Calculations on the (110) full-Heusler Co2MnGe surface (slab: large) with r2SCAN meta-GGA yield an adsorption energy of N2 calculated with the r²SCAN functional of -0.77 eV.